Computed values

Q: What does r²SCAN+rVV10 give for a neutral Mg atom on Al's site in clean AlSb (110) facet (surface supercell of 1.61 nm²)?
A: The mean bond distance from Mg in the top atomic layer to neighbouring host atoms is 2.76 Å, the average Mg–host bond length for Mg in the second atomic layer is 2.82 Å, the average magnesium–host bond length (magnesium in the third atomic layer) is 2.77 Å, the mean host–Mg bond length, layer 4 is 2.76 Å and the d_avg of the Mg–host bonds with Mg in atomic layer 6 is 2.76 Å.